DFT results

* anatase TiO2 with 1 Mg for Ti and 1 W for Ti in 16 formula units, lowest arrangement found, stress-free, space group Pmm2: PBEsol (remark: not checked against measurements) lowest zone-center optical phonon (48-atom cell, no LO-TO splitting) 58 cm-1, highest zone-center optical phonon (48-atom cell, no LO-TO splitting) 871 cm-1